compound; system; theory; remark; result
bare Si(100), with buckled dimers (p(2×2)); "surface Si atom (bonded to 3 Si, and to W of the adsorbate; 0.2 Å below the adsorbate-free surface's top heavy atom; one of 2 alike) beside reacted WCl5 (split into Cl3W (on Si) and 2 × Cl (on Si)), coverage 0.85 per nm²"; r²SCAN ΔSCF on r²SCAN+rVV10 geometries; "its lab check passed, but had no case like this; other products may be lower"; "Si 2p3/2 core-level binding energy (CLBE, from the surface's pre-adsorption vacuum level, aligned to one measured peak) 104.24 eV; Si 2p3/2 relative binding energy (substrate line set to zero) -0.01 eV; Si 2p3/2 initial-state shift vs. the substrate line 0.15 eV; final-state (screening) contribution to the Si 2p3/2 binding energy shift from the substrate line -0.16 eV"
fluorinated wurtzite ZnO(10-10), with 11.9 F per nm²; Si atom (bonded to 2 N and 2 C) of intact adsorbed SiMe2(NMe2)2, coverage 0.75 per nm²; r²SCAN ΔSCF on r²SCAN+rVV10 geometries; "its lab check passed, but had no case like this; the surface is metastable, as it has a lower form; a bond of the surface opens"; Si 2p3/2 core-level binding energy (CLBE, from the surface's pre-adsorption vacuum level, aligned to one measured peak) 107.70 eV